tetragonal Al4NPAs2 (P-42m, tetragonal), ε_biax = +1% in the (001) plane / r2SCAN (remark: without LO-TO splitting) / top optical phonon: 495 cm⁻¹
orthorhombic V2AlZn5 (C222, orthorhombic) / r2SCAN (remark: without LO-TO splitting) / top optical phonon: 294 cm⁻¹
monoclinic PdAuZn (Cm, monoclinic), ε_biax = -0.75% in the (001) plane / PET-OMat-S (machine-learned potential) (remark: without LO-TO splitting) / top optical phonon: 182 cm⁻¹
Mg2CdHg4S7 (R3m), +1% biaxial strain in the (0001) plane / PBEsol (remark: without LO-TO splitting) / top optical phonon: 365 cm⁻¹